Calculations on the reaction GeCl3* + H* → GeCl2* + HCl(g) (elimination from an adsorbed fragment; the group's Cl leaves with the other site's H) at the two atoms of one dimer (Si-GeCl3 and Si-H) on (2×1)-reconstructed Si(001) slab with the remaining surface sites capped by H atoms (calculated in a cell of 2.36 square nanometers) with r2SCAN+rVV10 (remark: the saddle may be that of another motion) yield a change in the cell's outward dipole (at the transition state, from the surface before the step) of -0.01 e Å, a Hirshfeld charge of the reacting Si atom (at the transition state) of -0.05 e, a Hirshfeld charge of the reacting H atom (at the transition state) of 0.02 e, a Hirshfeld charge of the reacting Ge atom (at the transition state) of 0.35 e and a Hirshfeld charge of the reacting Cl atom (at the transition state) of -0.19 e.

With r2SCAN+rVV10, we obtain for the etch step (*Ge)2(*GeH)Ge(OH) + HF(g) + HF(g) → (*Ge)(*GeH)GeF(OH) + *GeH + HF(g) (HF breaking the Ge-Ge back bond, with a second HF as the proton's relay) on Ge(100)-(2×1), with one OH and one H on each dimer, and every OH on the same side of the row (at the Ge that starts bonded to O at 1.80, Ge at 2.44, Ge at 2.45 and Ge at 2.52 Å, whose 2.44 Å bond breaks, 1.28 nm² cell) a change in the cell's outward dipole (after the step, with any gaseous product gone, from the surface before the step) of -0.24 e Å.

With r2SCAN+rVV10, we obtain for the etch step (*O)SiF3 + HF(g) + HF(g) → *OH + HF(g) + SiF4(g) (HF breaking the last Si-O back bond, with a second HF as the proton's relay; once the site has reacted with 2 HF) on amorphous SiO2 with an areal fluorine density of 4.1 atoms/nm² (initial coordination shell of the reacting Si: 3 F at 1.56, 1.57 and 1.57 Å plus 1 O at 1.60 Å, scissile bond 1.60 Å, supercell area 1.45 nm²) (remark: one patch of a glass that a learned potential made; one site of one small amorphous model; the surface is metastable, as it has a lower form) a change in the cell's outward dipole (at the transition state, from the surface before the step) of 0.16 e Å and a change in the cell's outward dipole (after the step, with any gaseous product gone, from the surface before the step) of 0.17 e Å.

Calculations on the etch step (*Ge)2(*GeH)Si(OH) + HCl(g) → (*Ge)(*GeH)SiCl(OH) + *GeH (HCl breaking the Si-Ge back bond) on Si0.5Ge0.5(100), with OH on each dimer's Si and H on its Ge, on alternate sides of the row (at the Si that starts bonded to O at 1.66, Ge at 2.38, Ge at 2.39 and Ge at 2.46 Å, whose 2.39 Å bond breaks, 1.22 nm² cell) with r2SCAN+rVV10 (remark: one random arrangement of the alloy) yield a change in the cell's outward dipole (after the step, with any gaseous product gone, from the surface before the step) of -0.20 e Å.